Formula	System	Functional	Remark	d_min(Sn–N) [angstrom]	max. Sn-N bond distance [angstrom]	d_Sn-C [angstrom]	min. Sn-O bond length (to surface) [angstrom]	Longest Sn–O bond length to the surface [angstrom]	Height along the surface normal, measured from the adsorbate-free slab's topmost heavy atom [angstrom]
hydroxylated wurtzite ZnO(0001) surface with 5.6 OH per nm² in bridge sites	Sn atom (in C5H15N2Sn; bonded to 2 N and C, and to 2 O of the surface) of the adsorbed product of the step O-H* + SnMe(NMe2)3 → O-SnMe(NMe2)2* + HNMe2, θ = 0.92 nm⁻²	r2SCAN+rVV10	the slab has an unscreened polarization field; the product may have lower forms	2.10	2.22	2.18	2.00	2.14	1.5